DFT results

formula & symmetry & case & experiment & functional & remark & result \\
\hline
rocksalt magnesium selenide & No. 225 & -1.2% uniaxial strain along [001] & unstrained MgSe (zinc blende, F-43m): band gap = 4.05 eV (300 K) & GLLB-SC & - & calculated smallest direct gap 4.609 eV \\
Ag1 Ga2 Li1 S4 & No. 82 & - & - & DD-r2SCANH & - & calculated smallest direct gap 3.774 eV \\
Ba1 Be1 H1 Sb1 & No. 156 & - & - & GGA-PBEsol & - & ΔE$_f$ -0.7 eV per atom \\
Zn3S2Se & P3m1 & - & - & GGA-PBEsol & - & calculated smallest direct gap 1.498 eV \\
GeSiO4 & Cmmm & at 4 GPa & - & PET-OMAD-S (machine-learned potential) & - & direction-averaged lattice contribution to the thermal conductivity at 300 K 55.99 W/(m K); isotropic average of the lattice thermal conductivity tensor at 300 K in the absence of isotopic disorder 59.02 W/(m K) \\
B1 Ca1 Ir3 & No. 221 & - & - & HSEsol & - & calculated band-gap energy 0.0 eV \\
C1 N3 Ru1 Ta3 & No. 6 & - & - & HSE & - & volume 11 A^3/atom \\
AgCuSb & F-43m & - & - & HSE & - & lowest q = 0 optical phonon frequency ν$_{opt}$ (minus sign if imaginary) 105.2 cm⁻¹ \\
Ge1 Hf1 Li1 Rh1 & No. 216 & - & - & GGA-PBEsol & - & Voigt–Reuss–Hill shear modulus 71.50 GPa; isotropic Young's modulus in the Voigt–Reuss–Hill (VRH) scheme 185.5 GPa; elastic tensor component C$_{11}$ 207.5 GPa; elastic tensor component C$_{12}$ 125.2 GPa; elastic tensor component C$_{44}$ 103.5 GPa \\
Al2 P1 Ti6 & No. 189 & - & - & r²SCAN & - & density of states within about 0.2 eV of the Fermi energy 0.707 states/eV per atom \\
As2 Be2 Mg1 & No. 164 & - & - & GGA-PBEsol & without LO-TO splitting & highest-frequency Γ mode without LO–TO splitting 482 cm⁻¹ \\
L12 PtNi3 & Pm-3m & - & - & DFT-LDA & without LO-TO splitting & highest-frequency Γ mode without LO–TO splitting 275 cm⁻¹ \\
strontium thioaluminate & No. 97 & - & - & PET-MAD-S 1.6 (machine-learned potential) & - & elastic tensor component C$_{44}$ 26.50 GPa; isotropic Poisson ratio (VRH) 0.237; polycrystalline longitudinal sound velocity 5.256 km s⁻¹; polycrystalline shear wave velocity 3.084 km s⁻¹; elastic Debye temperature θ$_D$ 354.8 K \\
NbPt3S8 & P-3m1 & - & - & HSE & doubtful: it includes the strain energy of another functional's geometry & ΔE$_f$ -0.5 eV per atom \\
Al2 Co6 Hf3 In1 & No. 71 & - & - & PBEsol+SOC & - & density of states within about 0.4 eV of the Fermi energy 0.582 states/eV per atom; highest spin magnetic moment among all atomic sites 0.586 μB; maximum magnitude of the site-projected orbital moment 0.030 μB \\
chalcopyrite CdGeP2 & I-42d & - & a = 5.741, c = 10.775 Å (chalcopyrite, 298 K), density = 4.48 g/cm³ (chalcopyrite) & r²SCAN & - & lattice parameter along the a axis 5.761 angstrom; lattice parameter c 10.83 angstrom; D$_{calc}$ 4.564 g/cm^3; average nearest-neighbor distance 2.393 angstrom; average distance between Ge and its 4 nearest neighbours 2.336 angstrom \\
rutile HfO2 & P42/mnm & -2% biaxial strain in the (001) plane & unstrained HfO2 (phase not stated): smallest direct gap = 5.9 eV & HSEsol & - & calculated smallest direct gap 5.617 eV \\
Ga1 In1 Se1 Te1 & No. 156 & -1% biaxial strain in the (0001) plane & - & DD-r2SCANH+SOC & - & calculated band-gap energy 1.0 eV \\
N2 O1 Ti2 & No. 36 & - & - & GGA-PBEsol & - & ε$_s$ 12 \\
Cr1 Fe2 N1 Sc1 & No. 123 & - & - & HSE & doubtful & ΔE$_f$ -0.1 eV per atom \\
PtPd6Ag & Fm-3m & - & - & r²SCAN & - & density of states within about 0.2 eV of the Fermi energy 1.431 states/eV per atom \\
Al1 As5 Ga2 Tl2 & No. 160 & - & - & r²SCAN & - & D$_{calc}$ 6.124 g/cm^3; average nearest-neighbor distance 2.500 angstrom; lattice parameter along the a axis 4.168 angstrom; lattice parameter c 51.35 angstrom; average distance from the As site to its 4 nearest neighbors 2.561 angstrom \\
Al3 P2 Sb1 & No. 119 & - & - & HSE & - & calculated smallest direct gap 1.901 eV \\
Al1 Ga2 In2 Sb5 & No. 119 & - & - & GGA-PBEsol & without LO-TO splitting & highest-frequency Γ mode without LO–TO splitting 314 cm⁻¹ \\